Computed values

Crystal & System & Method & Remark & E_ads − E_ads(clean surface), positive if weaker [eV] \\
\hline
Ni(CH2CHCH2)Cp adsorbed on Si-terminated NiSi2(111) precovered with 7.8 Cl per nm² & 1.15 nm² cell & RPBE//rev-vdW-DF2 & the same calculation in rev-vdW-DF2 missed its lab check on clean surfaces; it binds differently on the clean surface & 0.43 \\
SiH3SiH2 adsorbed on Ru/Si-terminated CsCl-type RuSi(110) precovered with 6.2 CO per nm² & 0.97 nm² cell & rev-vdW-DF2 & this method missed its lab check on clean surfaces; a bond is so stretched that an adsorbate may be little more than its pieces; an adsorbed state may be short-lived & 1.24 \\
Al(CH3)3 adsorbed on Mo(110) precovered with 2.3 (Cp) per nm² & 1.75 nm² cell & rev-vdW-DF2 & this method missed its lab check on clean surfaces; an adsorbed state may be short-lived; it may split as it lands; the clean surface's cell may differ in width & 0.22 \\
CH3O adsorbed on Ru(10-15) precovered with 1.8 (EtCp) per nm² & 1.69 nm² cell & r2SCAN+rVV10//rev-vdW-DF2 & the same calculation in rev-vdW-DF2 missed its lab check on clean surfaces; the clean surface's cell may differ in width & 0.08 \\
AlH(CH3) adsorbed on Al-terminated RuAl(100) precovered with 1.9 dmbd per nm² & 1.61 nm² cell, dmbd: 2,3-dimethylbutadiene & rev-vdW-DF2 & this method missed its lab check on clean surfaces; the program warned about an electronic state; the clean surface's cell may differ in width & -0.28 \\
Al(CH3)2 adsorbed on Al-terminated θ-CuAl2(001) precovered with 2.2 Me-amd per nm² & 1.83 nm² cell, Me-amd: N,N'-dimethylacetamidinate & r2SCAN+rVV10//rev-vdW-DF2 & the same calculation in rev-vdW-DF2 missed its lab check on clean surfaces; the layer has a lower arrangement that the search missed; the clean surface's cell may differ in width & -0.14 \\
SiH3SiHSiH3 adsorbed on Si-terminated Mo3Si(110) precovered with 14.8 F per nm² & 1.35 nm² cell & rev-vdW-DF2 & this method missed its lab check on clean surfaces; the surface itself rearranges; the layer rearranges into a lower form than its reference; an adsorbate has partly split; may include a further rebuilding of the surface & 2.21 \\
Sc(Me-amd)3 adsorbed on Al/Sc-terminated Al3Sc(111) precovered with 6.9 CH3 per nm² & 2.03 nm² cell, Me-amd: N,N'-dimethylacetamidinate & rev-vdW-DF2 & this method missed its lab check on clean surfaces; it binds differently on the clean surface & 1.74 \\
SiHCl₃ adsorbate on a C54-type TiSi₂(111) slab with Si termination and 4.4 preadsorbed CH₃CH(CH₃)O per nm² & 1.36 nm² cell & rev-vdW-DF2 & this method missed its lab check on clean surfaces; the surface itself rearranges; the layer rearranges into a lower form than its reference; a pose with a barely broken bond is lower; an adsorbed state may be short-lived; the search may have missed a lower arrangement of the layer & 0.08 \\
SiH₃Cl on EtCp-precovered (1.9 nm⁻²) Ni/Si-terminated NiSi(111) & 1.54 nm² cell & RPBE//rev-vdW-DF2 & the same calculation in rev-vdW-DF2 missed its lab check on clean surfaces; an adsorbed state may be short-lived; the clean surface's cell may differ in width; it binds differently on the clean surface & 0.13 \\
IrF6 adsorbed on Ir(111) precovered with 5.8 CO per nm² & 1.03 nm² cell & optB88-vdW//rev-vdW-DF2 & the same calculation in rev-vdW-DF2 missed its lab check on clean surfaces; it binds differently on the clean surface & 0.01 \\
CH₃OH on Rh(111) in the presence of preadsorbed EtCp (1.9 ligands/nm²) & 1.57 nm² cell & r2SCAN+rVV10//rev-vdW-DF2 & the same calculation in rev-vdW-DF2 missed its lab check on clean surfaces; the slab's lower magnetic state isn't used; the clean surface's cell may differ in width; it binds differently on the clean surface & 0.15 \\
TaI₅ adsorbed on Si-terminated TaSi₂(101̄2) with 11.8 × 10¹⁴ atoms/cm² of predeposited Si & 1.53 nm² cell & RPBE//rev-vdW-DF2 & the same calculation in rev-vdW-DF2 missed its lab check on clean surfaces; an adsorbed state may be short-lived; the clean surface was searched harder than the layer & 0.83 \\
Mo(CO)6 adsorbed on Si-terminated tetragonal MoSi2(112) precovered with 4.8 H per nm² & 1.65 nm² cell & optB88-vdW//rev-vdW-DF2 & the same calculation in rev-vdW-DF2 missed its lab check on clean surfaces; an adsorbed state may be short-lived; it binds differently on the clean surface & 0.02 \\
SiH₃SiH₂SiH₂ coadsorbed with a pre-existing acetylacetonate adlayer (2.6 acac per nm²) on a Co/Si-terminated CoSi(100) slab & 1.56 nm² cell, acac: acetylacetonate & RPBE//rev-vdW-DF2 & the same calculation in rev-vdW-DF2 missed its lab check on clean surfaces; an adsorbate has partly split; an adsorbed state may be short-lived; the clean surface was searched harder than the layer; the clean surface's cell may differ in width & 2.35 \\
SiH₃SiH₂ on diazabutadiene-precovered (0.7 iPr-dad nm⁻²) Si-terminated CoSi₂(111) & 1.49 nm² cell, iPr-dad: 1,4-diisopropyl-1,4-diazabutadiene & RPBE//rev-vdW-DF2 & the same calculation in rev-vdW-DF2 missed its lab check on clean surfaces; a bond is so stretched that an adsorbate may be little more than its pieces; the clean surface was searched harder than the layer; the clean surface's cell may differ in width & 0.23 \\